Computed values

We ran r²SCAN on r²SCAN+rVV10 geometries on a surface O atom (bonded to 2 Zr, and to Al of the adsorbate; level with the adsorbate-free surface's top heavy atom) beside intact adsorbed AlMe2Cl on pristine (-111) facet of m-ZrO2 (coverage 0.75 per nm²) and found that its Q_Bader of O (ground state) is -1.45 e and its final-state partial charge on O from Bader analysis, including the charge of the core hole is -0.87 e.
When substitutional Al on the La site neighboring substitutional Hf on the La site in hexagonal La2O3 (P-3m1) (charge -1, atom: O with 1 Al at 1.77 Å, 1 Hf at 2.34 Å and 2 La at 2.48 to 2.49 Å, 1.8 Å from the defect) is calculated with DFT (r2SCAN), the QTAIM atomic charge of O in the ground state is -1.53 e and the change in O Bader charge relative to the perfect crystal is -0.17 e.
When a surface O atom (bonded to 2 Hf, and to Si of the adsorbate; level with the adsorbate-free surface's top heavy atom) beside intact adsorbed SiF4 on bare monoclinic HfO2(001) (coverage 0.95 per nm²) is calculated with r²SCAN on r²SCAN+rVV10 geometries (remark: the surface is metastable, as it has a lower form; at best metastable, as a reacted form is lower; a bond of the surface opens), the Q_Bader of O (ground state) is -1.49 e and the final-state partial charge on O from Bader analysis, including the charge of the core hole is -0.86 e.
We ran r²SCAN on r²SCAN+rVV10 geometries on an O atom (in C4H10GaO3; bonded to H and O; donating an H bond to O) of the adsorbed product of the step O-GaEt2* + O3 → O-GaEt(CH2CH2-OOOH)* (earlier: GaEt3 binds at O-H and loses Et as C2H6) on α-cristobalite SiO2(101) with 4.9 single silanols per nm² (coverage 0.61 per nm²) (remark: the product may have lower forms) and found that its Q_Bader of O (ground state) is -0.61 e.